formula, symmetry, case, method, remark, result
InB4N4P, R3m, -, PBEsol, -, density of states within about 0.4 eV of the Fermi level 0.148 states/eV per atom
NiAu7 intermetallic, Fm-3m, "Au-site Pd (next to 10 Au and 2 Ni), site fraction 1/28", WC, doubtful, density of states within about 0.4 eV of the Fermi level 0.558 states/eV per atom
Co4Al intermetallic, C2/m, -, LDA, -, density of states within about 0.4 eV of the Fermi level 1.165 states/eV per atom; spin polarisation near the Fermi level -41.39 %; largest spin moment on one atom 1.581 μB
Ta4Ru5Zn intermetallic, P4/mmm, "neutral H at an interstitial site, supercell of 40 atoms", r2SCAN, -, density of states within about 0.4 eV of the Fermi level 0.720 states/eV per atom